Simulation summary

amorphous phase of In-Ga-Zn-O with 3:1:1 cation stoichiometry, O atom (bonded to 2 In, 1 Ga and 1 Zn; 3.80 Å from the defect) at interstitial H (charge -1; as H on metal; nearest metals In at 1.7 Å, In at 2.1 Å, In at 3.1 Å, In at 3.5 Å and Ga at 4.0 Å) by r2SCAN (remark: not checked against measurements; a learned potential made the glass; usually not the lowest form at this charge; includes a lasting rearrangement of the glass; without the cell's charged background, about 0.2 eV higher per unit of positive charge; with the core hole its sign may differ) => initial-state O 1s core-level binding energy shift relative to the O average in the defect-free film -0.48 eV, initial-state O 1s core-level binding energy shift relative to the same atom in the defect-free structure 0.10 eV